Simulation summary

V3Re2Al in P4/mmm was studied in SOGGA, where its total magnetic moment per atom equals 0.20 Bohr magnetons per atom.
CsScMnI6 in P312 (-1.5% biaxial strain in the (0001) plane) was studied in B1WC, where its calculated electronic band gap equals 3.12 eV.
Within rev-vdW-DF2, ordered GeTe0.5Se0.5 in P4/mmm (+0.5% uniaxial strain parallel to [110]) is found to have a ΔE vs. the undeformed cell of 0.273 meV/atom and a uniaxial stress σ (positive in tension) of 0.792 GPa.
Within SevenNet-0 (machine-learned potential), B2 PuSe is found to have a longitudinal acoustic velocity (polycrystalline average) of 3.442 km s⁻¹, a polycrystalline shear wave velocity of 1.623 km s⁻¹ and a θD from elastic constants of 190.4 K.